Q: What does RPBE//r²SCAN+rVV10 give for the reaction Ga(Me2amd)* + F* + H(Me2amd)(g) → Ga(Me2amd)2* + HF(g) (Me2amd = N,N'-dimethylacetamidinate) at a top Ga atom (originally bonded to 3 F and 2 O) on fluorinated β-Ga2O3(010), with 11.6 F per nm² (1.37 nm² cell) (remark: not checked against measurements; a state may be metastable; the surface is metastable, as it has a lower form)?
A: The ligand uptake energy (negative = exothermic) is 1.50 eV.

Task: estimate the r²SCAN+rVV10 result for the reaction CuCl2(PMe3)* + PMe3(g) → CuCl2(PMe3)2* at the added Cu atom (originally bonded to 3 Cu) on Cu(111) with an adatom (1.37 nm² cell) (remark: not checked against measurements; a ligand lies nearer to the terrace than to the adatom; a state may be metastable).
Answer: ligand uptake energy (negative = exothermic) -0.80 eV

Task: estimate the HSE06-D3(BJ)//r²SCAN+rVV10 result for the reaction Ga(OCH3)2* + F* + CH3OH(g) → Ga(OCH3)3* + HF(g) at a top Ga atom (originally bonded to 5 F) on GaF3(01-12) at its fivefold site (2.01 nm² cell) (remark: not checked against measurements; a state may be metastable).
Answer: ligand uptake energy (negative = exothermic) 0.65 eV

Q: What does RPBE//r²SCAN+rVV10 give for the reaction SnH* + F* + SiH4(g) → SnH2* + SiH3F(g) at a top Sn atom (originally bonded to 5 O and 1 F) on fluorinated rutile SnO2(110), with 9.3 F per nm² (1.29 nm² cell) (remark: not checked against measurements; a state may be metastable; sensitive to the slab's thickness)?
A: The ligand uptake energy (negative = exothermic) is 0.97 eV.

Task: estimate the HSE06-D3(BJ)//r²SCAN+rVV10 result for the reaction AlI2* + F* + HI(g) → AlI3* + HF(g) at a top Al atom (originally bonded to 5 F) on α-AlF3(01-12) at its fivefold site (1.92 nm² cell) (remark: not checked against measurements; a state may be metastable).
Answer: ligand uptake energy (negative = exothermic) 1.34 eV

Q: What does rev-vdW-DF2//r²SCAN+rVV10 give for the reaction Al* + F* + Hhfac(g) → Al(hfac)* + HF(g) at a top Al atom (originally bonded to 4 F and 2 O) on AlOF in amorphous form (in a rebuilt form of the surface, 1.39 nm² cell) (remark: not checked against measurements; a state may be metastable; one site of one small amorphous model)?
A: The ligand uptake energy (negative = exothermic) is -0.22 eV.

Task: estimate the ωB97M-V//r²SCAN+rVV10 result for the reaction La* + F* + Zn(C2H5)2(g) → La(C2H5)* + ZnF(C2H5)(g) at a top La atom (originally bonded to 9 F) on LaF3(0001) slab (1.33 nm² cell) (remark: not checked against measurements).
Answer: ligand uptake energy (negative = exothermic) 1.70 eV

Task: estimate the HSE06-D3(BJ)//r²SCAN+rVV10 result for the reaction Hf(HCOO)* + HCOOH(g) → Hf(HCOO)2* + H* (on O) at a top Hf atom (originally bonded to 6 O) on bare monoclinic HfO2(-111) (1.31 nm² cell) (remark: not checked against measurements; a state may be metastable).
Answer: ligand uptake energy (negative = exothermic) -1.84 eV

Task: estimate the rev-vdW-DF2//r²SCAN+rVV10 result for the reaction Si* + Hacnac(g) → Si(acnac)* + H* (on O) (acnac = 4-iminopent-2-en-2-olate) at a top Si atom (originally bonded to 4 O) on a-SiO2 carrying 1.4 free OH nm⁻² (1.45 nm² cell) (remark: not checked against measurements; a state may be metastable; one patch of a glass that a learned potential made; the site is in a strained three-membered ring; the surface is metastable, as it has a lower form).
Answer: ligand uptake energy (negative = exothermic) -1.71 eV

Task: estimate the RPBE//r²SCAN+rVV10 result for the reaction Hf(CH3COO)* + F* + CH3COOH(g) → Hf(CH3COO)2* + HF(g) at a top Hf atom (originally bonded to already come out onto the surface, 6.3 Å from its site, and has 6 F) on fluorinated m-HfO2(-111) with 18.3 F/nm² (in a rebuilt form of the surface, 1.31 nm² cell) (remark: not checked against measurements; a state may be metastable; crowded by its periodic images; the surface has many rebuilt forms, and lower ones may exist; the surface is metastable, as it has a lower form).
Answer: ligand uptake energy (negative = exothermic) 0.32 eV

Q: What does rev-vdW-DF2//r²SCAN+rVV10 give for the reaction Ba(acac)* + F* + Sn(acac)2(g) → Ba(acac)2* + SnF(acac)(g) at a top Ba atom (originally bonded to 7 F) on BaF2(111) slab (1.48 nm² cell) (remark: not checked against measurements)?
A: The ligand uptake energy (negative = exothermic) is 0.00 eV.

Q: What does rev-vdW-DF2//r²SCAN+rVV10 give for the reaction Hf(CH3)* + F* + Al(CH3)3(g) → Hf(CH3)2* + AlF(CH3)2(g) at a top Hf atom (originally bonded to 6 F) on HfOF2 in amorphous form (1.39 nm² cell) (remark: not checked against measurements; one site of one small amorphous model)?
A: The ligand uptake energy (negative = exothermic) is 0.57 eV.

Task: estimate the r²SCAN+rVV10 result for the reaction Al(HCOO)2* + HCOOH(g) → Al(HCOO)3* + H* (on O) at a top Al atom (originally bonded to 3 O) on pristine α-Al2O3(0001) (1.37 nm² cell) (remark: not checked against measurements).
Answer: ligand uptake energy (negative = exothermic) -2.23 eV

Q: What does ωB97M-V//r²SCAN+rVV10 give for the reaction Hf* + F* + Hacnac(g) → Hf(acnac)* + HF(g) (acnac = 4-iminopent-2-en-2-olate) at a top Hf atom (originally bonded to 6 F) on HfF4(100) (1.52 nm² cell) (remark: not checked against measurements)?
A: The ligand uptake energy (negative = exothermic) is -1.25 eV.

Q: What does ωB97M-V//r²SCAN+rVV10 give for the reaction Mg(CH3)* + F* + CH4(g) → Mg(CH3)2* + HF(g) at a top Mg atom (originally bonded to 5 F) on MgF2(110) slab (1.58 nm² cell) (remark: not checked against measurements; a state may be metastable)?
A: The ligand uptake energy (negative = exothermic) is 3.54 eV.

Task: estimate the r²SCAN+rVV10 result for the reaction La(hfac)2* + Hhfac(g) → La(hfac)3* + H* (on O) at a top La atom (originally bonded to 6 O) on pristine hexagonal La2O3(0001) (1.20 nm² cell) (remark: not checked against measurements; a state may be metastable; crowded by its periodic images).
Answer: ligand uptake energy (negative = exothermic) -2.40 eV

Q: What does ωB97M-V//r²SCAN+rVV10 give for the reaction Zr* + F* + Zn(C2H5)2(g) → Zr(C2H5)* + ZnF(C2H5)(g) at a top Zr atom (originally bonded to 6 F) on (100)-oriented β-ZrF4 surface (1.54 nm² cell) (remark: not checked against measurements)?
A: The ligand uptake energy (negative = exothermic) is 0.83 eV.

Q: What does HSE06-D3(BJ)//r²SCAN+rVV10 give for the reaction Mg* + Cl* + iPrOH(g) → Mg(OiPr)* + HCl(g) at a top Mg atom (originally bonded to 5 Cl) on MgCl2(10-14) slab (1.56 nm² cell) (remark: not checked against measurements)?
A: The ligand uptake energy (negative = exothermic) is 0.39 eV.

Q: What does HSE06-D3(BJ)//r²SCAN+rVV10 give for the reaction Ti(acac)3* + Hacac(g) → Ti(acac)4* + H* (on O) at a top Ti atom (originally bonded to 5 O) on clean (110) facet of rutile-structured TiO2 (1.15 nm² cell) (remark: not checked against measurements; a state may be metastable; crowded by its periodic images; sensitive to the slab's thickness)?
A: The ligand uptake energy (negative = exothermic) is -0.14 eV.

Q: What does ωB97M-V//r²SCAN+rVV10 give for the reaction Ca(acac)* + Hacac(g) → Ca(acac)2* + H* (on O) at a top Ca atom (originally bonded to 5 O) on adsorbate-free CaO(100) (1.37 nm² cell) (remark: not checked against measurements)?
A: The ligand uptake energy (negative = exothermic) is -2.23 eV.

Q: What does RPBE//r²SCAN+rVV10 give for the reaction Zr(CH3)* + F* + Al(CH3)3(g) → Zr(CH3)2* + AlF(CH3)2(g) at a top Zr atom (originally bonded to 6 F) on β-ZrF4(100) (1.54 nm² cell) (remark: not checked against measurements)?
A: The ligand uptake energy (negative = exothermic) is 0.60 eV.

Q: What does rev-vdW-DF2//r²SCAN+rVV10 give for the reaction Cu(N2H4)* + N2H4(g) → Cu(N2H4)2* at a top Cu atom (originally bonded to 4 Cl) on CuCl2(001) (1.67 nm² cell) (remark: not checked against measurements; a lower magnetic state may exist; a state may be metastable; its electronic state is in doubt)?
A: The ligand uptake energy (negative = exothermic) is -1.26 eV.

Task: estimate the RPBE//r²SCAN+rVV10 result for the reaction Ag* + Cl* + CF3COOH(g) → Ag(CF3COO)* + HCl(g) at a top Ag atom (originally bonded to 4 Cl) on AgCl(100) slab (1.81 nm² cell) (remark: not checked against measurements; the whole slab distorted, so it may not be the real surface).
Answer: ligand uptake energy (negative = exothermic) 1.12 eV

Task: estimate the HSE06-D3(BJ)//r²SCAN+rVV10 result for the reaction In(HCOO)2* + HCOOH(g) → In(HCOO)3* + H* (on O) at a top In atom (originally bonded to 5 O) on clean bixbyite In2O3(111) (1.78 nm² cell) (remark: not checked against measurements; a state may be metastable; the last uptake includes an O atom's return to its site).
Answer: ligand uptake energy (negative = exothermic) -0.97 eV